DFT results

We ran r2SCAN on the Ca-Ni-Al compound CaNi3Al2 (P6/mmm, No. 191) (pressure: 4 GPa) and found that its lattice parameter a is 5.172 angstrom, its c-axis lattice parameter is 3.731 angstrom, its mass per unit volume is 5.189 g/cm3, its average nearest-neighbor distance ⟨dNN⟩ is 2.489 angstrom, its distance from nickel to the closest atom in its first coordination shell is 2.389 angstrom and its longest Ni–X distance (X = first-shell neighbor) is 2.586 angstrom.
We ran r²SCAN+D3(BJ) on Cl2Mg2S (P-3m1, No. 164) and found that its lattice parameter a is 3.629 angstrom, its c-axis lattice parameter is 8.763 angstrom, its mass per unit volume is 2.518 g/cm3 and its average nearest-neighbor distance ⟨dNN⟩ is 2.510 angstrom.
We ran HSE06 on As4BeCdGe2 (I-4, No. 82) (uniaxial strain ∥ [001]: -1%) and found that its lattice parameter a is 5.677 angstrom, its c-axis lattice parameter is 11.09 angstrom, its mass per unit volume is 5.262 g/cm3, its average nearest-neighbor distance ⟨dNN⟩ is 2.370 angstrom, its distance from germanium to the closest atom in its first coordination shell is 2.427 angstrom and its longest Ge–X distance (X = first-shell neighbor) is 2.464 angstrom.
When MgZnO2 (P-4m2) is calculated with r2SCAN, the lattice parameter a is 3.239 angstrom, the c-axis lattice parameter is 4.503 angstrom, the mass per unit volume is 4.277 g/cm3, the average nearest-neighbor distance ⟨dNN⟩ is 1.967 angstrom, the distance from oxygen to the closest atom in its first coordination shell is 1.962 angstrom and the longest O–X distance (X = first-shell neighbor) is 1.983 angstrom.
We ran r2SCAN on Al3As4Ga2InSb2 (Cm, No. 8) (uniaxial strain ∥ [100]: -3%) and found that its lattice parameter a is 15.04 angstrom, its cell length b is 4.191 angstrom, its c-axis lattice parameter is 10.06 angstrom, its mass per unit volume is 4.787 g/cm3, its average nearest-neighbor distance ⟨dNN⟩ is 2.495 angstrom and its distance from antimony to the closest atom in its first coordination shell is 2.577 angstrom.
When BrHIY (P63mc, No. 186) (pressure: 3 GPa) is calculated with HSE06+D3, the lattice parameter a is 3.827 angstrom, the c-axis lattice parameter is 14.03 angstrom, the mass per unit volume is 5.536 g/cm3, the average nearest-neighbor distance ⟨dNN⟩ is 2.585 angstrom, the distance from iodine to the closest atom in its first coordination shell is 3.033 angstrom and the longest I–X distance (X = first-shell neighbor) is 3.057 angstrom.
We ran rVV10 on F4Se (P21, No. 4) (pressure: 2 GPa) (remark: doubtful) and found that its lattice parameter a is 4.958 angstrom, its cell length b is 5.227 angstrom, its c-axis lattice parameter is 5.459 angstrom and its relative volume change is -10.53 %.
When As2BrCClSr2 (Cm, No. 8) (uniaxial strain ∥ [010]: -0.5%) is calculated with HSE06, the lattice parameter a is 8.956 angstrom, the cell length b is 5.427 angstrom, the c-axis lattice parameter is 8.965 angstrom, the mass per unit volume is 3.596 g/cm3, the average nearest-neighbor distance ⟨dNN⟩ is 2.442 angstrom and the distance from carbon to the closest atom in its first coordination shell is 1.748 angstrom.